First-principles data

Q: What does RPBE//rev-vdW-DF2 give for the reaction Cu(acac)* → Cu* + acac* on Al/Cu-terminated θ-CuAl2(101) (acac: acetylacetonate) (remark: the surface itself rearranges; no saddle, as the path falls straight to the products; the top lies below the separated reactants or products)?
A: The barrier along the proposed path, relative to the adsorbed reactant is -0.03 eV.

Task: estimate the r²SCAN+rVV10//rev-vdW-DF2 result for TaCl5* dissociation to TaCl4* + Cl* on the (10-12) face of Si-terminated TaSi2 carrying 3.9 N(CH3)2 per nm² (1.53 nm² cell) (remark: the same calculation in rev-vdW-DF2 missed its lab check on clean surfaces' barriers; the layer rearranges into a higher form than its reference, and a lower one may exist; the barrier may be far too high, as the top wasn't joined to the reactant; no saddle, as the path falls straight to the products).
Answer: barrier along the proposed path, relative to the adsorbed reactant 1.10 eV and E_max of the proposed path vs. gas-phase reactant 0.40 eV